Simulation summary

With LDA against the same structure, we obtain for cubic MgPtGe [F-43m] (compare: structure) an energy in LDA above the lower structure in its try's report of 54 meV per atom.

Calculations on CaRh2P2 [I4/mmm] (compare: structure) with LDA against the same structure yield an energy in LDA above the lower structure in its try's report of -22 meV per atom.